* Sn$_{7}$Se$_{6}$Te (space group C2/m, #12), keeping the Ge$_{7}$Se$_{6}$Te lattice: LDA average DOS within approximately ±0.4 eV of the Fermi level 0.137 states/eV per atom
* Cr$_{6}$IrRh (space group Pm$\bar{3}$, #200), -2% equibiaxial strain in (001): PET-OMat-S (machine-learned potential) strain energy E$_{s}$ 14.32 meV atom⁻¹, mean in-plane stress σ$_{∥}$ (positive = tensile) -9.451 GPa
* In$_{2}$B$_{3}$N$_{5}$ (space group I$\bar{4}$m2, #119): MACE-MPA-0 (machine-learned potential) lowest Γ-point phonon frequency excluding acoustic modes (imaginary reported as negative) 46.59 cm-1
* Zr$_{2}$Al$_{3}$ (space group Fdd2, #43), -3% equibiaxial strain in (001): r²SCAN volume 18 A^3/atom
* Fe$_{3}$Ni (space group Cmmm, #65): PBEsol average DOS within approximately ±0.2 eV of the Fermi level 1.110 states/eV per atom, average Fermi velocity 2.866 10⁵ m/s, spin polarisation near the Fermi level -6.20 %, largest local magnetic moment (spin contribution) 2.359 μ_B, magnetocrystalline anisotropy energy (positive for an easy axis) -0.004 meV atom⁻¹, E$_{MCA}$/V (easy axis positive) -0.056 MJ/m³
* In$_{6}$P$_{3}$BiSb$_{2}$ (space group P3m1, #156): HSE06 (remark: doubtful: it includes the strain energy of another functional's geometry) E$_{form}$ -0.2 eV/atom
* ZrSn$_{2}$S$_{4}$Se$_{2}$ (space group Cm, #8), +1.6% axial strain in the [010] direction: HSE06+D3 electron effective mass m* 0.68 mₑ
* URh2Si2 (space group Fmmm), +2.25% biaxial strain in (110), no Poisson relaxation: r²SCAN average DOS within approximately ±0.4 eV of the Fermi level 0.593 states/eV per atom, largest local magnetic moment (spin contribution) 2.344 μ_B; vs experiment: unstrained URh2Si2 (ThCr2Si2 type, I4/mmm): ordered moment 1.95 μB (for U)